We ran PBE on PdIrSi2 in P21/m and found that its density of states within about 0.2 eV of the Fermi level is 0.242 states/eV per atom.

When WReS2Se2 in P-6m2 is calculated with r2SCAN, the density of states within about 0.2 eV of the Fermi level is 0.307 states/eV per atom, the spin polarisation near the Fermi level is 58.68 % and the largest spin moment on one atom is 0.613 μB.

When B20 MnSi in P213 (+3% biaxial strain in the (111) plane, other dimensions held) is calculated with PBE, the density of states within about 0.2 eV of the Fermi level is 0.688 states/eV per atom, the spin polarisation near the Fermi level is -46.03 %, the largest spin moment on one atom is 1.069 μB, the energy relative to the unstrained cell is 30.31 meV/atom and the mean in-plane stress, positive in tension is 13.01 GPa. When unstrained MnSi (cubic B20, P213) is measured, the ordered moment is 0.4 μB (for Mn, helimagnetic ordered state).

We ran PBEsol on orthorhombic ordered Hf0.25Ti0.75Si in Pmmm, orthorhombic (+3% isotropic strain within the (010) plane) (remark: doubtful: the k-mesh, or the interpolation on it, may be too coarse) and found that its density of states within about 0.2 eV of the Fermi level is 0.536 states/eV per atom.

When trigonal PdNiGe in P3m1, trigonal (+1.6% (0001) biaxial strain, out-of-plane dimension fixed) is calculated with PBEsol (remark: doubtful: it relaxed to a cell whose proportions differ from the given one's by over 8%), the density of states within about 0.2 eV of the Fermi level is 0.592 states/eV per atom, the energy relative to the unstrained cell is 8.920 meV/atom and the mean in-plane stress, positive in tension is 6.600 GPa.

When a 2D sheet of TiSSe is calculated with WC, the density of states within about 0.2 eV of the Fermi level is 0.254 states/eV per atom.

When hexagonal InAl3C3 in P-6m2, hexagonal (uniaxial [0001] strain of +1%) is calculated with PW91, the density of states within about 0.2 eV of the Fermi level is 0.267 states/eV per atom.

When rhombohedral PdCoOSe in R3m, rhombohedral is calculated with LDA, the density of states within about 0.2 eV of the Fermi level is 0.702 states/eV per atom and the mean Fermi velocity is 2.009 10⁵ m/s.